At the RPBE//rev-vdW-DF2 level, the reaction Ni(tmeda)Cl2* → Ni(CH3N(CH2)CH2CH2N(CH3)CH3)Cl2* + H* on Al/Ni-terminated NiAl(110) precovered with 3.0 CH3CH(CH2)CH3 per nm² (1.64 nm² cell, tmeda: tetramethylethylenediamine) (remark: the barrier may be far too high, as the path may not begin at the reactant's lowest pose; the barrier may be too low, as DFT didn't follow the whole path; may be bound too weakly, as this method favours another spin; the reactant is unbound in this method, so this means little) shows an activation barrier relative to the adsorbed reactant of 3.10 eV. According to RPBE//rev-vdW-DF2, conversion of adsorbed Mo((CH3)3CN)2(N(CH3)2)2 into Mo((CH3)3CN)2(CH3NCH2)(N(CH3)2)* plus adsorbed H on Mo(321), NH precoverage 9.0 nm⁻² (1.67 nm² cell) (remark: the layer rearranges into a higher form than its reference, and a lower one may exist; it may split as it lands; the search may have missed a lower arrangement of the layer; the reactant is unbound in this method, so this means little) has an activation barrier relative to the adsorbed reactant of 0.54 eV. According to rev-vdW-DF2, (CH3)2NNH2(ads) → CH3N(CH2)NH2(ads) + H(ads) on Ru(0001) at a C2H5 precoverage of 4.9 nm⁻² (1.02 nm² cell) (remark: this method missed its lab check on clean surfaces' barriers; the layer has a lower arrangement that the search missed; the search may have missed a lower arrangement of the layer) has an activation barrier relative to the adsorbed reactant of 0.80 eV and a change in apparent activation energy relative to the clean surface, both measured from the gas phase of 1.16 eV. At the RPBE//rev-vdW-DF2 level, the reaction Ru(Me-amd)2(CO)2* → Ru(Me-amd)2(CO)* + CO* on Al-terminated RuAl(100) precovered with 14.9 Al per nm² (1.61 nm² cell, Me-amd: N,N'-dimethylacetamidinate) (remark: the surface itself rearranges; the saddle has no imaginary mode on a rigid slab; the layer is metastable; an earlier saddle may be higher; the reactant is unbound in this method, so this means little) shows an activation barrier relative to the adsorbed reactant of 1.98 eV. According to RPBE//rev-vdW-DF2, the reaction Cu(CH3C(CH2)CH3)* → Cu* + CH3C(CH2)CH3* on Al/Cu-terminated θ-CuAl2(101) has an activation barrier relative to the adsorbed reactant of 0.68 eV. According to RPBE//rev-vdW-DF2, SiI2N(CH3)2* → SiIN(CH3)2* + I* on the Si-terminated Mo5Si3(110) surface has an activation barrier relative to the adsorbed reactant of 0.09 eV. According to RPBE//rev-vdW-DF2, the reaction HF* → F* + H* on Si-terminated TaSi2(10-12) precovered with 19.6 F per nm² (1.53 nm² cell) (remark: the surface itself rearranges; the layer rearranges into a lower form than its reference; the layer has a lower arrangement that the search missed; counts from the reactant's rearranged layer; the top may be too high, as its layer is in a higher form than the reactant's; may include a further rebuilding of the surface; a lower path, on which other bonds change too, may exist) has an activation barrier relative to the adsorbed reactant of 2.32 eV. At the optB88-vdW//rev-vdW-DF2 level, Ta(CH3)(NH3)Cl2* dissociation to Ta(CH3)(NH2)Cl2* + H* over ε-TaN(10-11) with N termination (remark: the same calculation in rev-vdW-DF2 missed its lab check) shows an activation barrier relative to the adsorbed reactant of 0.94 eV.